DFT-r2SCAN run on NbRuPtCu (Pmmm) finished: formation energy = -0.37 eV per atom
DFT-r2SCAN run on Ca2In17 (R-3m) finished: Ca 3d partial density of states at the Fermi level per eV per Ca atom = 0.26, In 5s partial density of states at the Fermi level per eV per In atom = 0.091, In 5p partial density of states at the Fermi level per eV per In atom = 0.29
DFT-r2SCAN run on Pt2PdAl (P4/mbm) finished: bare Drude plasma energy = 4.25 eV, lowest bare plasma energy over all polarisations = 4.06 eV, lowest volume plasmon energy Ep = 19.23 eV, total solar absorptance of an opaque surface = 40 %, T_vis of a 10 nm film = 19 %, width of the photon-energy range with hyperbolic dispersion = 0.00 eV
DFT-r2SCAN run on ScAl2Si (I4/mmm) finished: free-carrier plasma frequency = 5.67 eV, root-mean-square Fermi velocity = 8.77 ×10⁵ m/s, electrical resistivity times electron MFP = 14.0 ×10⁻¹⁶ Ω m², lowest plasma frequency ωp = 5.53 eV, maximum plasma energy ħω_p = 5.74 eV, ρλ product along the best axis = 13.6 ×10⁻¹⁶ Ω m²
DFT-r2SCAN run on Ni8Zn2As (Immm) finished: occupation n_3d per Ni atom = 8.9, barycentre of the filled part of the Ni 3d band referenced to the Fermi energy = -1.74 eV, occupation n_3d per Zn atom = 10, barycentre of the filled part of the Zn 3d band referenced to the Fermi energy = -7.18 eV, occupation n_4s per As atom = 1.6, barycentre of the filled part of the As 4s band referenced to the Fermi energy = -12.77 eV
DFT-r2SCAN run on Fr2SiF6 (Fm-3m) finished: minimum Si–F interatomic distance = 1.70 Å, minimum Fr–F interatomic distance = 3.26 Å
r2SCAN+rVV10 run on CuNiFeTe3 (P2_1/m) finished: Ni-site μ_spin magnitude (incl. SOC) = 0.25 μB, Fe-site μ_spin magnitude (incl. SOC) = 3.22 μB
DFT-r2SCAN run on Sr2NiPd3Ge4 (P-4m2) finished: occupation n_4p per Ge atom = 3.1, barycentre of the filled part of the Ge 4p band referenced to the Fermi energy = -3.02 eV